Computed values

crystal & symmetry & case & method & remark & formation energy at the VBM for charge state 0 [eV] & formation energy at the VBM for charge state -1 [eV] & formation energy at the VBM for charge state -2 [eV] & formation energy at the VBM for charge state -3 [eV] \\
\hline
Pb2ZrTiO6 & R3m & Ag on Ti's site, in the growth that favours it most, with chemical potentials relative to the elements of 0 eV for Ag and -8.05 eV for Ti & r2SCAN with HSE06 band edges & not checked against measurements & 3.52 & 4.27 & 5.68 & 7.29 \\